* CaAgZnSi<sub>2</sub> (No. 119): HSE06 hybrid DFT calculated band gap 0.0 eV
* Au4AgSn (C2/m): PET-MAD-S 1.6 (machine-learned potential) lowest optical phonon at the zone centre (negative if imaginary) 44.83 cm⁻¹
* LaGa<sub>2</sub> (No. 191), uniaxially strained by -1% along [1-100]: HISS density of states within about 0.2 eV of the Fermi level 0.379 states/eV per atom, mean Fermi velocity 6.461 10⁵ m/s, energy relative to the unstrained cell 1.252 meV/atom, uniaxial stress, positive in tension -1.750 GPa
* Pd3NiCu2 (P4/mmm): DFT (PBEsol) density of states within about 0.2 eV of the Fermi level 0.867 states/eV per atom, spin polarisation near the Fermi level -55.78 %, shear modulus (Hill average) 42.79 GPa, Young's modulus (Hill average) 119.4 GPa, elastic constant C11 206.6 GPa, elastic constant C12 178.2 GPa